Simulation summary

Formula, Symmetry, Case, Theory, Remark, Specific surface energy [J m⁻²], lab value
MgCd₂S₃ (100) surface, #31, t_film = 6.1 Å, r2SCAN, -, 0.56, -
Ga3AsSb2, I-4m2, "(100) surface, 8.5 Å film", r2SCAN, -, 0.58, -
rocksalt zirconium(IV) carbide (001) surface, #225, t_film = 14.0 Å, PBE, doubtful: it includes the strain energy of another functional's geometry, 1.57, ZrC (Fm-3m): mean surface energy 0.9 J/m²
AlB2-type niobium diboride (112̄0) surface, -, t_film = 10.8 Å, SevenNet-l3i5 (machine-learned potential), -, 1.97, -